Relaxed structures from a DFT study of a neutral N atom on Si's site in clean Si(001)-2×1, strained by +3.0% in its plane

They can include metastable forms and reference structures, such as a clean host or a free molecule. Learned potentials proposed many of the starting structures, and made any amorphous part.

A slab (H32NSi223, net moment 1 μB), relaxed in r2SCAN+rVV10 with the first 64 atoms held:
256
Lattice="15.836 0 0 0 15.836 0 0 0 30" pbc="T T F"
H 1.154 1.98 6
H 2.805 1.98 6
H 5.113 1.98 6
H 6.764 1.98 6
H 9.072 1.98 6
H 10.723 1.98 6
H 13.031 1.98 6
H 14.682 1.98 6
H 1.154 5.939 6
H 2.805 5.939 6
H 5.113 5.939 6
H 6.764 5.939 6
H 9.072 5.939 6
H 10.723 5.939 6
H 13.031 5.939 6
H 14.682 5.939 6
H 1.154 9.898 6
H 2.805 9.898 6
H 5.113 9.898 6
H 6.764 9.898 6
H 9.072 9.898 6
H 10.723 9.898 6
H 13.031 9.898 6
H 14.682 9.898 6
H 1.154 13.857 6
H 2.805 13.857 6
H 5.113 13.857 6
H 6.764 13.857 6
H 9.072 13.857 6
H 10.723 13.857 6
H 13.031 13.857 6
H 14.682 13.857 6
Si 0 1.98 6.942
Si 3.959 1.98 6.942
Si 7.918 1.98 6.942
Si 11.877 1.98 6.942
Si 0 5.939 6.942
Si 3.959 5.939 6.942
Si 7.918 5.939 6.942
Si 11.877 5.939 6.942
Si 0 9.898 6.942
Si 3.959 9.898 6.942
Si 7.918 9.898 6.942
Si 11.877 9.898 6.942
Si 0 13.857 6.942
Si 3.959 13.857 6.942
Si 7.918 13.857 6.942
Si 11.877 13.857 6.942
Si 0 0 8.273
Si 3.959 0 8.273
Si 7.918 0 8.273
Si 11.877 0 8.273
Si 0 3.959 8.273
Si 3.959 3.959 8.273
Si 7.918 3.959 8.273
Si 11.877 3.959 8.273
Si 0 7.918 8.273
Si 3.959 7.918 8.273
Si 7.918 7.918 8.273
Si 11.877 7.918 8.273
Si 0 11.877 8.273
Si 3.959 11.877 8.273
Si 7.918 11.877 8.273
Si 11.877 11.877 8.273
Si 1.979 0 9.6
Si 5.94 0.002 9.603
Si 9.897 0.001 9.596
Si 13.856 0.002 9.603
Si 1.98 3.956 9.599
Si 5.939 3.958 9.603
Si 9.898 3.958 9.595
Si 13.856 3.958 9.603
Si 1.979 7.914 9.598
Si 5.939 7.917 9.602
Si 9.897 7.916 9.595
Si 13.856 7.916 9.603
Si 1.978 11.881 9.605
Si 5.94 11.879 9.604
Si 9.898 11.879 9.597
Si 13.856 11.879 9.604
Si 1.979 1.978 10.928
Si 5.941 1.98 10.935
Si 9.898 1.98 10.921
Si 13.854 1.98 10.935
Si 1.978 5.933 10.926
Si 5.94 5.937 10.932
Si 9.898 5.936 10.919
Si 13.855 5.936 10.933
Si 1.977 9.894 10.922
Si 5.941 9.896 10.93
Si 9.898 9.896 10.917
Si 13.854 9.896 10.93
Si 1.979 13.864 10.937
Si 5.942 13.861 10.934
Si 9.899 13.86 10.923
Si 13.854 13.861 10.934
Si 3.954 9.897 12.248
Si 0.002 1.98 12.26
Si 3.957 1.978 12.259
Si 7.929 1.981 12.257
Si 11.867 1.981 12.258
Si 0.002 5.93 12.258
Si 3.955 5.934 12.255
Si 7.928 5.935 12.253
Si 11.868 5.935 12.254
Si 0 9.889 12.254
Si 7.929 9.895 12.251
Si 11.869 9.895 12.251
Si 3.964 13.866 12.265
Si 7.928 13.862 12.258
Si 11.87 13.864 12.258
Si 15.832 13.866 12.266
Si 3.968 0.01 13.602
Si 7.937 0.006 13.591
Si 11.867 0.007 13.593
Si 15.832 0.014 13.603
Si 3.95 3.955 13.586
Si 7.928 3.958 13.587
Si 11.86 3.959 13.587
Si 15.833 3.954 13.593
Si 0 7.906 13.586
Si 3.952 7.918 13.574
Si 7.934 7.914 13.578
Si 11.867 7.914 13.58
Si 0.005 11.873 13.572
Si 3.959 11.876 13.575
Si 7.931 11.876 13.575
Si 11.866 11.877 13.572
Si 1.982 0.006 14.93
Si 5.967 0.015 14.919
Si 9.902 0.007 14.949
Si 13.837 0.023 14.925
Si 1.975 3.96 14.929
Si 5.941 3.955 14.894
Si 9.894 3.96 14.943
Si 13.838 3.952 14.904
Si 1.98 7.922 14.918
Si 5.944 7.915 14.875
Si 9.903 7.911 14.932
Si 13.844 7.895 14.899
Si 1.982 11.884 14.908
Si 5.949 11.866 14.884
Si 9.899 11.877 14.922
Si 13.851 11.865 14.875
Si 5.926 5.94 16.194
Si 13.828 5.915 16.236
Si 1.986 9.912 16.238
Si 5.952 9.882 16.203
Si 13.858 9.883 16.195
Si 5.953 13.844 16.201
Si 13.87 13.843 16.187
Si 1.976 1.982 16.265
Si 5.97 2.001 16.254
Si 9.897 1.989 16.296
Si 13.813 2.008 16.273
Si 1.97 5.946 16.253
Si 9.891 5.937 16.284
Si 9.905 9.898 16.256
Si 1.986 13.856 16.251
Si 9.908 13.85 16.269
Si 3.981 5.954 17.545
Si 3.993 9.909 17.537
Si 15.816 9.918 17.531
Si 11.935 13.832 17.543
Si 4.001 13.854 17.542
Si 15.811 13.856 17.545
Si 3.991 1.985 17.561
Si 7.93 2.025 17.64
Si 15.8 1.991 17.568
Si 7.865 5.941 17.554
Si 11.877 5.899 17.625
Si 15.797 5.949 17.554
Si 7.907 9.878 17.563
Si 11.91 9.879 17.551
Si 7.897 13.834 17.567
Si 11.846 2.019 17.671
Si 15.8 7.95 18.848
Si 3.984 3.975 18.864
Si 15.806 3.976 18.879
Si 3.97 7.941 18.859
Si 7.863 7.897 18.902
Si 11.914 7.906 18.902
Si 7.906 11.84 18.902
Si 4.026 11.882 18.868
Si 11.984 11.851 18.874
Si 15.83 11.884 18.873
Si 3.981 15.829 18.866
Si 7.846 15.822 18.886
Si 11.944 15.798 18.88
Si 15.79 15.833 18.869
Si 7.9 4.04 18.98
Si 11.819 3.986 19.104
Si 9.893 15.547 20.01
Si 1.964 -0.001 20.101
Si 1.99 3.982 20.115
Si 9.892 7.749 20.148
Si 1.956 7.935 20.099
Si 9.972 11.672 20.081
Si 2.017 11.886 20.1
Si 5.91 3.999 20.279
Si 13.892 3.979 20.316
Si 5.891 7.958 20.277
Si 13.879 7.965 20.268
Si 5.958 11.873 20.309
Si 13.913 11.881 20.316
Si 5.901 15.818 20.302
Si 13.871 15.823 20.314
Si 9.777 4.43 20.46
N 9.898 6.194 21.121
Si 1.993 1.987 21.366
Si 1.984 5.964 21.395
Si 1.986 9.912 21.379
Si 9.954 13.627 21.351
Si 1.994 13.86 21.388
Si 9.897 9.724 21.455
Si 5.857 1.987 21.614
Si 5.997 5.993 21.602
Si 13.828 6 21.59
Si 13.955 1.981 21.655
Si 5.899 9.915 21.691
Si 13.907 9.914 21.692
Si 5.908 13.851 21.682
Si 13.905 13.852 21.696
Si 9.997 1.188 21.768
Si 11.493 6.027 22.427
Si 8.345 6.164 22.456
Si 7.948 2.015 22.786
Si 9.192 3.983 22.773
Si 11.781 13.777 22.848
Si 8.053 13.861 22.811
Si 0.175 1.898 22.893
Si 3.817 2.089 22.895
Si 11.905 2.197 22.862
Si 3.891 5.888 22.884
Si 0.085 6.064 22.894
Si 0.155 9.82 22.908
Si 7.988 9.825 22.9
Si 3.817 10.004 22.904
Si 3.83 13.766 22.915
Si 0.155 13.955 22.91
Si 11.844 10.072 22.967
Si 10.812 8.074 23.443
Si 0.993 4.001 23.541
Si 2.966 0.009 23.574
Si 2.969 7.926 23.576
Si 8.978 11.839 23.61
Si 1.023 11.888 23.592
Si 8.857 0.091 23.732
Si 11.172 0.107 23.679
Si 11.176 4.207 23.967
Si 8.589 7.842 24.114
Si 3.23 4.001 24.223
Si 0.74 0.014 24.27
Si 0.736 7.928 24.265
Si 3.251 11.882 24.29
Si 11.214 11.938 24.305

A slab (H32NSi223, net moment 1 μB), relaxed in r2SCAN+rVV10 with the first 64 atoms held:
256
Lattice="15.836 0 0 0 15.836 0 0 0 30" pbc="T T F"
H 1.154 1.98 6
H 2.805 1.98 6
H 5.113 1.98 6
H 6.764 1.98 6
H 9.072 1.98 6
H 10.723 1.98 6
H 13.031 1.98 6
H 14.682 1.98 6
H 1.154 5.939 6
H 2.805 5.939 6
H 5.113 5.939 6
H 6.764 5.939 6
H 9.072 5.939 6
H 10.723 5.939 6
H 13.031 5.939 6
H 14.682 5.939 6
H 1.154 9.898 6
H 2.805 9.898 6
H 5.113 9.898 6
H 6.764 9.898 6
H 9.072 9.898 6
H 10.723 9.898 6
H 13.031 9.898 6
H 14.682 9.898 6
H 1.154 13.857 6
H 2.805 13.857 6
H 5.113 13.857 6
H 6.764 13.857 6
H 9.072 13.857 6
H 10.723 13.857 6
H 13.031 13.857 6
H 14.682 13.857 6
Si 0 1.98 6.942
Si 3.959 1.98 6.942
Si 7.918 1.98 6.942
Si 11.877 1.98 6.942
Si 0 5.939 6.942
Si 3.959 5.939 6.942
Si 7.918 5.939 6.942
Si 11.877 5.939 6.942
Si 0 9.898 6.942
Si 3.959 9.898 6.942
Si 7.918 9.898 6.942
Si 11.877 9.898 6.942
Si 0 13.857 6.942
Si 3.959 13.857 6.942
Si 7.918 13.857 6.942
Si 11.877 13.857 6.942
Si 0 0 8.273
Si 3.959 0 8.273
Si 7.918 0 8.273
Si 11.877 0 8.273
Si 0 3.959 8.273
Si 3.959 3.959 8.273
Si 7.918 3.959 8.273
Si 11.877 3.959 8.273
Si 0 7.918 8.273
Si 3.959 7.918 8.273
Si 7.918 7.918 8.273
Si 11.877 7.918 8.273
Si 0 11.877 8.273
Si 3.959 11.877 8.273
Si 7.918 11.877 8.273
Si 11.877 11.877 8.273
Si 5.939 -0.001 9.603
Si 1.979 3.958 9.599
Si 5.939 3.959 9.603
Si 9.897 3.959 9.596
Si 13.856 3.959 9.603
Si 1.98 7.92 9.599
Si 5.939 7.919 9.603
Si 9.898 7.919 9.596
Si 13.856 7.919 9.603
Si 1.98 11.881 9.601
Si 5.939 11.878 9.603
Si 9.897 11.878 9.597
Si 13.856 11.877 9.603
Si 1.979 15.832 9.602
Si 9.898 15.834 9.597
Si 13.856 15.834 9.603
Si 1.979 1.977 10.924
Si 5.941 1.978 10.931
Si 9.898 1.978 10.919
Si 13.855 1.978 10.931
Si 1.979 5.939 10.924
Si 5.94 5.939 10.931
Si 9.898 5.939 10.919
Si 13.855 5.939 10.931
Si 1.979 9.902 10.925
Si 5.94 9.899 10.933
Si 9.897 9.899 10.921
Si 13.854 9.899 10.932
Si 1.979 13.855 10.939
Si 5.941 13.856 10.935
Si 9.898 13.855 10.926
Si 13.854 13.855 10.935
Si 0.003 1.976 12.254
Si 3.956 1.977 12.253
Si 7.928 1.977 12.253
Si 11.869 1.978 12.253
Si 0.003 5.939 12.255
Si 3.955 5.94 12.254
Si 7.927 5.939 12.252
Si 11.869 5.939 12.252
Si 0.003 9.9 12.255
Si 3.956 9.903 12.256
Si 7.926 9.899 12.255
Si 11.868 9.9 12.255
Si 3.964 13.857 12.268
Si 7.926 13.855 12.261
Si 11.869 13.854 12.261
Si 15.831 13.853 12.268
Si 3.962 0.005 13.592
Si 7.93 0.001 13.586
Si 11.862 0.001 13.584
Si 15.833 0.001 13.591
Si 0.007 3.956 13.577
Si 3.956 3.957 13.577
Si 7.934 3.958 13.576
Si 11.868 3.959 13.578
Si 0.002 7.921 13.58
Si 3.95 7.924 13.578
Si 7.927 7.919 13.58
Si 11.862 7.919 13.579
Si 3.964 11.875 13.598
Si 7.932 11.875 13.59
Si 11.866 11.875 13.592
Si 15.832 11.869 13.598
Si 5.954 0.013 14.908
Si 9.896 -0.001 14.939
Si 13.838 0.005 14.903
Si 1.982 3.954 14.916
Si 5.948 3.959 14.881
Si 9.901 3.959 14.929
Si 13.854 3.957 14.886
Si 1.976 7.921 14.921
Si 5.939 7.925 14.884
Si 9.894 7.92 14.932
Si 13.847 7.921 14.885
Si 1.98 11.878 14.926
Si 5.958 11.871 14.916
Si 9.899 11.876 14.943
Si 13.841 11.862 14.92
Si 1.979 15.832 14.921
Si 1.984 1.973 16.248
Si 5.968 2.002 16.23
Si 13.838 1.992 16.224
Si 1.979 5.935 16.245
Si 5.935 5.941 16.185
Si 13.856 5.942 16.192
Si 5.96 9.881 16.237
Si 13.824 9.87 16.246
Si 5.956 13.865 16.222
Si 13.843 13.858 16.218
Si 9.901 1.983 16.271
Si 9.897 5.939 16.265
Si 1.976 9.901 16.256
Si 9.895 9.893 16.279
Si 1.98 13.857 16.262
Si 9.899 13.857 16.279
Si 3.995 1.978 17.544
Si 15.809 1.971 17.543
Si 3.989 5.934 17.536
Si 7.873 5.947 17.544
Si 15.806 5.934 17.538
Si 7.925 2.011 17.606
Si 11.885 1.992 17.597
Si 11.916 5.942 17.554
Si 3.985 9.899 17.555
Si 7.916 9.879 17.611
Si 11.863 9.863 17.625
Si 15.802 9.895 17.557
Si 3.994 13.858 17.556
Si 7.9 13.868 17.591
Si 11.9 13.851 17.586
Si 15.801 13.859 17.555
Si 4.022 0.005 18.874
Si 7.917 0.023 18.92
Si 11.929 0.002 18.91
Si 15.812 0.003 18.882
Si 15.793 3.95 18.852
Si 3.985 3.956 18.858
Si 7.892 4.021 18.929
Si 11.893 4 18.915
Si 3.997 7.909 18.858
Si 7.911 7.871 18.932
Si 15.815 7.906 18.866
Si 3.987 11.88 18.88
Si 7.873 11.878 18.913
Si 11.888 11.867 18.918
Si 15.768 11.879 18.874
Si 11.874 7.857 18.966
Si 2.007 -0.001 20.104
Si 1.964 3.96 20.088
Si 1.998 7.906 20.109
Si 1.952 11.881 20.089
Si 9.936 0.092 20.174
Si 9.903 4.233 20.218
Si 9.873 11.859 20.164
Si 5.957 0.003 20.304
Si 5.905 3.946 20.279
Si 13.864 3.945 20.267
Si 9.867 7.622 20.298
Si 5.932 7.912 20.263
Si 13.886 7.923 20.274
Si 5.914 11.881 20.315
Si 13.842 11.878 20.317
Si 13.885 15.828 20.311
N 9.898 5.892 21.159
Si 1.995 1.994 21.382
Si 9.884 2.154 21.419
Si 1.999 5.916 21.406
Si 9.918 9.805 21.413
Si 1.977 9.901 21.369
Si 1.978 13.853 21.386
Si 9.916 13.882 21.412
Si 6.028 5.933 21.583
Si 13.76 5.93 21.569
Si 5.9 9.879 21.649
Si 5.934 1.974 21.666
Si 13.845 1.979 21.66
Si 13.895 9.889 21.662
Si 5.918 13.865 21.68
Si 13.87 13.858 21.694
Si 11.433 5.959 22.444
Si 8.354 5.822 22.459
Si 3.854 1.885 22.879
Si 11.789 1.874 22.928
Si 0.097 1.987 22.86
Si 8.003 2.094 22.877
Si 0.02 5.925 22.856
Si 3.932 6.028 22.873
Si 3.824 9.803 22.877
Si 11.821 9.767 22.854
Si 7.977 9.907 22.86
Si 0.136 9.993 22.883
Si 0.126 13.751 22.898
Si 8.013 13.853 22.869
Si 3.832 13.951 22.895
Si 11.782 13.959 22.898
Si 9.042 7.9 23.287
Si 10.782 3.896 23.378
Si 8.955 0.066 23.511
Si 11.031 11.841 23.51
Si 1.01 7.925 23.558
Si 2.959 11.877 23.566
Si 1.027 15.801 23.589
Si 3.176 3.972 23.673
Si 0.826 3.973 23.919
Si 8.761 11.861 23.903
Si 11.223 7.733 24.018
Si 8.573 4.101 24.09
Si 3.245 7.902 24.214
Si 0.738 11.868 24.244
Si 3.254 0.005 24.251
Si 11.164 0.007 24.27

A slab (H32NSi223, net moment 1 μB), relaxed in r2SCAN+rVV10 with the first 64 atoms held:
256
Lattice="15.836 0 0 0 15.836 0 0 0 30" pbc="T T F"
H 1.154 1.98 6
H 2.805 1.98 6
H 5.113 1.98 6
H 6.764 1.98 6
H 9.072 1.98 6
H 10.723 1.98 6
H 13.031 1.98 6
H 14.682 1.98 6
H 1.154 5.939 6
H 2.805 5.939 6
H 5.113 5.939 6
H 6.764 5.939 6
H 9.072 5.939 6
H 10.723 5.939 6
H 13.031 5.939 6
H 14.682 5.939 6
H 1.154 9.898 6
H 2.805 9.898 6
H 5.113 9.898 6
H 6.764 9.898 6
H 9.072 9.898 6
H 10.723 9.898 6
H 13.031 9.898 6
H 14.682 9.898 6
H 1.154 13.857 6
H 2.805 13.857 6
H 5.113 13.857 6
H 6.764 13.857 6
H 9.072 13.857 6
H 10.723 13.857 6
H 13.031 13.857 6
H 14.682 13.857 6
Si 0 1.98 6.942
Si 3.959 1.98 6.942
Si 7.918 1.98 6.942
Si 11.877 1.98 6.942
Si 0 5.939 6.942
Si 3.959 5.939 6.942
Si 7.918 5.939 6.942
Si 11.877 5.939 6.942
Si 0 9.898 6.942
Si 3.959 9.898 6.942
Si 7.918 9.898 6.942
Si 11.877 9.898 6.942
Si 0 13.857 6.942
Si 3.959 13.857 6.942
Si 7.918 13.857 6.942
Si 11.877 13.857 6.942
Si 0 0 8.273
Si 3.959 0 8.273
Si 7.918 0 8.273
Si 11.877 0 8.273
Si 0 3.959 8.273
Si 3.959 3.959 8.273
Si 7.918 3.959 8.273
Si 11.877 3.959 8.273
Si 0 7.918 8.273
Si 3.959 7.918 8.273
Si 7.918 7.918 8.273
Si 11.877 7.918 8.273
Si 0 11.877 8.273
Si 3.959 11.877 8.273
Si 7.918 11.877 8.273
Si 11.877 11.877 8.273
Si 1.979 0 9.597
Si 5.938 0 9.605
Si 9.899 0 9.598
Si 13.856 0 9.616
Si 1.979 3.96 9.595
Si 5.938 3.959 9.603
Si 9.898 3.96 9.596
Si 13.856 3.961 9.606
Si 1.98 7.918 9.595
Si 5.938 7.918 9.603
Si 9.898 7.918 9.596
Si 13.857 7.918 9.606
Si 1.979 11.876 9.595
Si 5.938 11.877 9.603
Si 9.898 11.876 9.596
Si 13.857 11.875 9.606
Si 1.978 1.982 10.919
Si 5.938 1.982 10.934
Si 9.899 1.982 10.921
Si 13.856 1.989 10.946
Si 1.979 5.939 10.918
Si 5.938 5.939 10.932
Si 9.898 5.939 10.92
Si 13.857 5.939 10.938
Si 1.979 9.897 10.918
Si 5.938 9.897 10.932
Si 9.898 9.897 10.92
Si 13.857 9.896 10.938
Si 13.856 13.847 10.946
Si 1.978 13.854 10.919
Si 5.938 13.854 10.934
Si 9.899 13.854 10.921
Si 0.015 1.988 12.264
Si 3.948 1.983 12.252
Si 7.928 1.982 12.252
Si 11.864 1.99 12.266
Si 0.012 5.941 12.257
Si 3.95 5.939 12.251
Si 7.926 5.939 12.251
Si 11.867 5.941 12.259
Si 0.012 9.895 12.257
Si 3.95 9.898 12.251
Si 7.926 9.897 12.251
Si 11.867 9.896 12.259
Si 0.015 13.847 12.264
Si 11.864 13.846 12.266
Si 3.948 13.854 12.252
Si 7.927 13.854 12.252
Si 0.01 -0.001 13.578
Si 3.941 0 13.572
Si 7.929 0 13.574
Si 11.866 0 13.579
Si 0.025 3.973 13.598
Si 3.948 3.963 13.581
Si 7.93 3.962 13.581
Si 11.859 3.975 13.603
Si 0.013 7.918 13.586
Si 3.945 7.919 13.576
Si 7.926 7.918 13.577
Si 11.861 7.919 13.587
Si 0.026 11.862 13.598
Si 3.948 11.874 13.581
Si 7.93 11.874 13.581
Si 11.859 11.862 13.603
Si 1.975 0 14.927
Si 5.933 0 14.865
Si 9.897 0 14.924
Si 13.856 0 14.879
Si 5.939 3.955 14.875
Si 13.864 3.963 14.888
Si 1.984 7.918 14.94
Si 5.934 7.918 14.873
Si 9.887 7.918 14.939
Si 13.856 7.918 14.883
Si 5.939 11.881 14.876
Si 13.865 11.872 14.889
Si 2.001 3.978 14.962
Si 9.879 3.981 14.961
Si 2.001 11.858 14.962
Si 9.879 11.855 14.961
Si 5.935 1.973 16.184
Si 13.862 1.978 16.196
Si 5.937 5.938 16.184
Si 13.859 5.944 16.201
Si 5.937 9.898 16.185
Si 13.86 9.892 16.202
Si 5.936 13.864 16.184
Si 13.862 13.858 16.196
Si 1.977 1.978 16.269
Si 9.902 1.98 16.262
Si 2.005 5.973 16.314
Si 9.867 5.975 16.315
Si 2.006 9.862 16.315
Si 9.868 9.862 16.315
Si 1.977 13.858 16.269
Si 9.902 13.856 16.263
Si 3.995 1.969 17.546
Si 7.88 1.973 17.534
Si 3.995 13.867 17.546
Si 7.88 13.864 17.535
Si 11.921 1.978 17.553
Si 15.798 1.974 17.565
Si 11.913 5.94 17.559
Si 15.803 5.943 17.568
Si 4.058 5.966 17.612
Si 7.812 5.974 17.616
Si 4.058 9.869 17.613
Si 7.813 9.864 17.616
Si 11.913 9.895 17.559
Si 15.804 9.893 17.569
Si 11.922 13.857 17.553
Si 15.799 13.863 17.566
Si 4.017 0 18.882
Si 7.895 0.001 18.859
Si 11.948 -0.001 18.879
Si 15.805 0.001 18.905
Si 3.998 3.951 18.861
Si 7.852 3.951 18.851
Si 11.911 3.956 18.877
Si 15.773 3.957 18.885
Si -0.001 7.917 18.889
Si 11.898 7.917 18.868
Si 3.999 11.885 18.86
Si 7.852 11.887 18.852
Si 11.911 11.879 18.877
Si 15.774 11.879 18.885
Si 4.259 7.916 19.029
Si 7.623 7.919 19.044
Si 2.001 0.001 20.129
Si 9.924 0.002 20.082
Si 1.97 3.96 20.082
Si 9.87 3.955 20.071
Si 2.08 7.916 20.109
Si 9.833 7.917 20.084
Si 1.972 11.877 20.082
Si 9.87 11.882 20.071
N 5.95 7.918 20.223
Si 5.972 0 20.276
Si 13.872 0.001 20.335
Si 5.925 4.038 20.263
Si 13.834 3.958 20.322
Si 13.863 7.918 20.308
Si 5.924 11.798 20.264
Si 13.834 11.879 20.321
Si 9.899 5.939 21.337
Si 9.9 9.897 21.336
Si 2.017 2.005 21.386
Si 9.894 1.982 21.359
Si 1.981 5.926 21.362
Si 5.954 6.228 21.405
Si 5.955 9.609 21.405
Si 1.983 9.908 21.357
Si 2.018 13.833 21.384
Si 9.896 13.857 21.359
Si 5.972 2.009 21.639
Si 5.97 13.829 21.64
Si 13.83 1.986 21.706
Si 13.815 5.946 21.678
Si 13.816 9.89 21.677
Si 13.832 13.85 21.705
Si 7.975 5.937 22.732
Si 3.91 6.154 22.736
Si 3.908 9.682 22.734
Si 7.975 9.896 22.731
Si 3.907 1.882 22.846
Si 0.09 5.925 22.844
Si 0.094 9.91 22.838
Si 3.906 13.96 22.848
Si 11.717 1.898 22.902
Si 0.127 2.023 22.866
Si 8.037 2.075 22.853
Si 11.721 6.027 22.883
Si 11.722 9.808 22.881
Si 0.129 13.812 22.864
Si 8.037 13.763 22.852
Si 11.719 13.94 22.901
Si 3.22 4.022 23.406
Si 3.214 11.817 23.397
Si 1.101 0.001 23.514
Si 8.905 0.001 23.549
Si 10.807 3.977 23.536
Si 1.101 7.916 23.495
Si 8.899 7.917 23.522
Si 10.808 11.861 23.53
Si 0.942 4 23.879
Si 0.944 11.835 23.875
Si 8.534 4.025 24.145
Si 8.538 11.811 24.139
Si 3.311 0.003 24.223
Si 11.121 0.001 24.246
Si 3.319 7.918 24.233
Si 11.115 7.919 24.228
